Crystal  Symmetry  Case  Theory  Result
wurtzite AlN  P63mc  Mo on Al's site, charge +2, spin 1/2, about Cs symmetry, nucleus: Al with 4 N at 1.86 to 1.96 Å, 3.08 Å from the atom with the most spin, mean of 2 alike  r²SCAN on HSE06 geometries  e²qQ/h of ²⁷Al 9.48 MHz; local spin population from Voronoi analysis 0.008 electrons
alpha-Al2O3  R-3c  Nb on Al's site, charge 0, spin 1, about C3 symmetry, nucleus: Al with 6 O at 1.84 to 1.97 Å, 2.86 Å from the atom with the most spin, mean of 3 alike  HSE06  e²qQ/h of ²⁷Al -2.16 MHz; asymmetry parameter η 0.58; local spin population from Voronoi analysis 0.005 electrons; p-projected spin magnetization within the atom's PAW sphere -0.001 electrons; atomic d spin population ρd (PAW sphere) 0.001 electrons